According to SCAN, cubic perovskite ZnNaF₃ has an electron effective mass of 0.48 m_e.
At the PBE level, AuAg₃As₄O₁₂ in C2 shows an electron effective mass of 0.58 m_e.
According to revPBE, B2 CsCl has an electron effective mass of 0.44 m_e.
At the PBEsol level, Hg₂ZnCd₉S₁₂ in Cm shows an electron effective mass of 0.10 m_e.
According to rev-vdW-DF2, HfZrSe4 in P2/c (remark: doubtful: the gap is so narrow that the bands may be inverted) has an electron effective mass of 0.42 m_e.
At the PBE+D3(BJ) level, a two-dimensional crystal of Sn₃MgO₄ in I4mm (2-layer slab) shows an electron effective mass of 0.77 m_e.
At the PBE level, InScSi₂O₇ in C2 shows an electron effective mass of 0.54 m_e.
According to PBE+D3(BJ), a two-dimensional crystal of Sb₂S₃ in R3̄m (1-layer slab) has an electron effective mass of 0.16 m_e.
According to PBE+D3, Cd2HgF6 in Immm has an electron effective mass of 0.36 m_e.
According to PBE, ordered CdTe₀.₇₅Se₀.₂₅ in P4̄3m has an electron effective mass of 0.05 m_e.
According to r²SCAN+D3(BJ), Bi₃Mg₂SbO₁₂ in Cmm2 has an electron effective mass of 0.21 m_e.
At the PBE+D3(BJ) level, a two-dimensional crystal of ordered InTe₀.₅Se₀.₅ in R3m (2-layer slab) shows an electron effective mass of 0.14 m_e.
According to PBEsol, Mg6Zn2Te7Se in Imm2 has an electron effective mass of 0.27 m_e.
According to PBE, ordered Si₀.₅Ge₂.₅N₄ in R3̄m has an electron effective mass of 0.40 m_e.
According to PBE+D3(BJ), YTaBr3Cl5 in P1 (remark: doubtful) has an electron effective mass of 2.15 m_e.
According to r2SCAN, ordered WTe₀.₂₅S₀.₇₅Se in Pm (remark: doubtful) has an electron effective mass of 0.51 m_e.
At the LDA level, MgAlInO₄ in R3m shows an electron effective mass of 0.30 m_e.
At the non-SCC DFTB+LJ (tight binding) level, a sheet of 3R-MoS2 in R3m (3 layers) shows an electron effective mass of 0.60 m_e.
According to r2SCAN, BaZnOSe in Pm has an electron effective mass of 0.44 m_e.
At the r2SCAN level, InScYN₃ in Amm2 shows an electron effective mass of 0.33 m_e.
According to LDA, Zn₂MgO₃ in Cmc2₁ has an electron effective mass of 0.23 m_e.
At the PBE level, ordered In₀.₅Ga₀.₅AuS₃ in P1 (remark: doubtful) shows an electron effective mass of 0.83 m_e.
According to PBEsol+D3(BJ), La₈O₄Se₇S in P1 (remark: doubtful) has an electron effective mass of 1.41 m_e.
According to PBE, ordered Cs₀.₅K₁.₅AgBi in Pm has an electron effective mass of 0.17 m_e.